compound	symmetry	method	cell volume per atom [Å^3/atom]
Sn3Si2	No. 141	r2SCAN meta-GGA	29